Computed values

## Co1 S1 Sb1 (space group P213, cubic), Ni(Co) defect, 25% Ni
DFT (r2SCAN) results
lattice constant a: 5.852 angstrom
avg. dopant–NN distance (6 neighbors): 2.466 angstrom
ΔV_atom/V_atom: 1.308 %

## As6 Ga1 In5 (space group Cm, monoclinic)
DFT (r2SCAN) results
lattice constant a: 18.59 angstrom
lattice parameter b: 4.269 angstrom
c-axis lattice parameter: 8.545 angstrom
theoretical density: 5.501 g/cm^3
average nearest-neighbor distance ⟨dNN⟩: 2.581 angstrom
conventional unit-cell parameter β: 103.3 degrees

## Al2 As1 In3 P4 (space group P1, triclinic), Ti(In) defect (site 1 of 3), 1 in 9
DFT-PBE results
lattice constant a: 4.089 angstrom
lattice parameter b: 5.811 angstrom
c-axis lattice parameter: 10.84 angstrom
avg. dopant–NN distance (4 neighbors): 2.451 angstrom
ΔV_atom/V_atom: -0.945 %

## As1 In3 P1 Sb1 (space group Cm, monoclinic)
DFT (r2SCAN) results
lattice constant a: 19.03 angstrom
lattice parameter b: 4.374 angstrom
c-axis lattice parameter: 8.766 angstrom
theoretical density: 5.351 g/cm^3
average nearest-neighbor distance ⟨dNN⟩: 2.630 angstrom
conventional unit-cell parameter β: 103.3 degrees

## Sr4SSe3 (space group R-3m)
DFT-PBE results
lattice constant a: 4.412 angstrom
c-axis lattice parameter: 43.26 angstrom

## Cl6 Co1 Ir1, In(Ir) defect in a sheet, 1 in 4
DFT-PBE results
lattice constant a: 6.028 angstrom
geometric thickness (center to center of the outermost atoms): 2.763 angstrom
avg. dopant–NN distance (6 neighbors): 2.545 angstrom
ΔA_atom/A_atom: 2.203 %

## Cd3 S1 Se1 Te1 (space group P3m1, trigonal), Bi(Te) defect, under -1.5% of biaxial strain in the (0001) plane (on the ordered crystal's own axes), 1 in 4
DFT-PBEsol results
lattice constant a: 4.270 angstrom
c-axis lattice parameter: 10.91 angstrom
avg. dopant–NN distance (4 neighbors): 2.812 angstrom
ΔV_atom/V_atom: 0.966 %

## Al1 C2 V1 (space group P63mc, hexagonal)
DFT-PBEsol results
lattice constant a: 3.289 angstrom
c-axis lattice parameter: 9.819 angstrom
theoretical density: 3.680 g/cm^3
average nearest-neighbor distance ⟨dNN⟩: 1.900 angstrom
shortest interatomic distance: 1.833 angstrom

## Ni1 Pt1 Si4 Ti2 (space group Pm, monoclinic), Bi(Si) defect (site 2 of 4), 25% Bi
DFT-PBE results
lattice constant a: 5.629 angstrom
lattice parameter b: 3.675 angstrom
c-axis lattice parameter: 6.476 angstrom
avg. dopant–NN distance (9 neighbors): 2.942 angstrom
ΔV_atom/V_atom: 12.59 %

## BiSb3Te6, sheet
DFT (LDA) results
lattice constant a: 4.215 angstrom
lattice parameter b: 7.312 angstrom
geometric thickness (center to center of the outermost atoms): 7.355 angstrom

## TaMoS2Se2 (space group P3m1), Bi substituting for Se (next to 3 Mo), 1 in 8
PBE+D3(BJ) results
lattice constant a: 3.301 angstrom
c-axis lattice parameter: 12.44 angstrom
avg. dopant–NN distance (3 neighbors): 2.891 angstrom
ΔV_atom/V_atom: 1.391 %

## HfO2 (space group P21212), N substituting for O (site 3 of 3), 6.25% N
DFT-PBEsol results
lattice constant a: 5.117 angstrom
lattice parameter b: 5.118 angstrom
c-axis lattice parameter: 4.896 angstrom
avg. dopant–NN distance (3 neighbors): 2.163 angstrom
ΔV_atom/V_atom: 0.648 %